DFT results

We ran rev-vdW-DF2 on HCOO-covered Rh(100) (cell cross-section 1.16 nm^2) (remark: a forced packing, past saturation) and found that its mean formation energy per adsorbate (11.2 per nm², against H2O(g), CH4(g) and H2(g)) is 2.25 eV and its mean formation energy per adsorbate (12.0 per nm², against H2O(g), CH4(g) and H2(g)) is 2.53 eV.

We ran r2SCAN+rVV10//rev-vdW-DF2 on an adlayer of atomic Cu on Al/Cu-terminated θ-CuAl2(101) (cell cross-section 1.41 nm^2) (remark: not checked against measurements; the surface itself rearranges) and found that its mean formation energy per adsorbate (6.4 per nm², against Cu(s)) is -0.15 eV and its mean formation energy per adsorbate (23.4 per nm², against Cu(s)) is 0.09 eV.